| Formula | System | Method | Remark | Result |
|---|---|---|---|---|
| Nb diffusion along the (11-21)[1-100] symmetric tilt grain boundary in hcp Ru | - | r²SCAN | this method missed its lab check | diffusion activation energy along [11̄00], including any defect formation 3.22 eV; diffusion activation energy along [112̄6̄], including any defect formation 3.22 eV; activation energy difference relative to bulk diffusion, along the easiest direction -1.84 eV; minimum Q_gb plus segregation energy, relative to lattice diffusion -2.20 eV |
| Cl migration along the N-terminated Rh(111)/TiN(111) coincidence interface | matched at 16:13 surface cells, rotated by 13.9°, TiN strained by -0.4% and -0.4% | RPBE | the same calculation in r2SCAN missed its lab check; an idealized interface | diffusion activation energy along [1̄01], including any defect formation 1.67 eV; diffusion activation energy along [12̄1], including any defect formation 1.67 eV; activation energy difference relative to bulk diffusion, along the easiest direction -0.93 eV; minimum Q_gb plus segregation energy, relative to lattice diffusion -2.50 eV |
| C diffusion in fcc Au (bulk) | - | PBEsol | the same calculation in r2SCAN missed its lab check | diffusion activation energy Q, including any defect formation 0.52 eV |
| Si diffusion along the Σ5(210)[001] symmetric tilt GB in bcc W | - | PBEsol | the same calculation in r2SCAN missed its lab check; may depend on the cell's width | diffusion activation energy along [001], including any defect formation 3.45 eV; activation energy difference relative to bulk diffusion, along the easiest direction -1.53 eV; minimum Q_gb plus segregation energy, relative to lattice diffusion -3.59 eV |
| Hf diffusion along the Σ11 (113)[1-10] symmetric tilt grain boundary in fcc Rh | - | PBEsol | the same calculation in r2SCAN missed its lab check | diffusion activation energy along [11̄0], including any defect formation 2.67 eV; diffusion activation energy along [332̄], including any defect formation 3.55 eV; activation energy difference relative to bulk diffusion, along the easiest direction -1.19 eV; minimum Q_gb plus segregation energy, relative to lattice diffusion -1.46 eV |
| Ta diffusion along the coincidence interface of Ru(0001) with Ti-terminated TiN(111) | matched at 16:13 surface cells, rotated by 13.9°, TiN strained by 0.3% and 0.3% | PBEsol | the same calculation in r2SCAN missed its lab check; an idealized interface | diffusion activation energy along [21̄1̄0], including any defect formation 4.55 eV; diffusion activation energy along [011̄0], including any defect formation 4.55 eV; activation energy difference relative to bulk diffusion, along the easiest direction -0.81 eV; minimum Q_gb plus segregation energy, relative to lattice diffusion -1.00 eV |
| sulfur diffusion in the Cu lattice | - | RPBE+D4 | the same calculation in r2SCAN missed its lab check | diffusion activation energy Q, including any defect formation 2.07 eV |
| Pd diffusion along the coincidence interface of Cu(111) with β-Si3N4(0001) | matched at 9:1 surface cells, rotated by 0°, Si3N4 strained by -0.3% and -0.3% | RPBE | the same calculation in r2SCAN missed its lab check; an idealized interface | diffusion activation energy along [1̄01], including any defect formation 1.65 eV; diffusion activation energy along [12̄1], including any defect formation 1.65 eV |
| S diffusion along the coincidence interface of Cu(111) with C-terminated 3C-SiC(-1-1-1) | matched at 13:9 surface cells, rotated by 13.9°, SiC strained by -1.4% and -1.4% | r²SCAN | this method missed its lab check; an idealized interface; may depend on the cell's width | diffusion activation energy along [1̄01], including any defect formation 2.04 eV; diffusion activation energy along [12̄1], including any defect formation 2.04 eV; activation energy difference relative to bulk diffusion, along the easiest direction 0.56 eV; minimum Q_gb plus segregation energy, relative to lattice diffusion -0.47 eV |
| Si interface diffusion at the Cu(111) ∥ TaN(0001) CSL interface (WC-type TaN, N termination) | matched at 4:3 surface cells, rotated by 30°, TaN strained by -0.6% and -0.6% | r²SCAN | this method missed its lab check; an idealized interface | diffusion activation energy along [1̄01], including any defect formation 1.23 eV; diffusion activation energy along [12̄1], including any defect formation 1.23 eV; activation energy difference relative to bulk diffusion, along the easiest direction -0.58 eV; minimum Q_gb plus segregation energy, relative to lattice diffusion -1.08 eV |
| Re diffusion along the Σ5(310)[001] symmetric tilt GB in bcc Mo | - | r²SCAN | this method missed its lab check | diffusion activation energy along [001], including any defect formation 2.75 eV; diffusion activation energy along [13̄0], including any defect formation 2.84 eV; activation energy difference relative to bulk diffusion, along the easiest direction -1.83 eV; minimum Q_gb plus segregation energy, relative to lattice diffusion -1.99 eV |
| H diffusion in bulk bcc Nb | - | PBEsol | the same calculation in r2SCAN missed its lab check | diffusion activation energy Q, including any defect formation 0.15 eV |